hexagonal BSi2Ti6 in #189 by PW91 → total density of states (TDOS) at EF 0.607 states/eV per atom
tetragonal AlGaGe2Mn2 in #99 by LDA (VWN) → total density of states (TDOS) at EF 0.803 states/eV per atom, spin polarization P close to the Fermi level -74.18 %, highest spin moment of any atom 1.662 μ_B
hexagonal GeSi in #194 by r²SCAN+rVV10 → total density of states (TDOS) at EF 0.329 states/eV per atom, mean Fermi velocity ⟨vF⟩ 11.89 10⁵ m/s
In2Te3 in I41/amd by PBE+D3(BJ) → total density of states (TDOS) at EF 0.474 states/eV per atom, ΔE (vs. R-3m phase) 96.68 meV/atom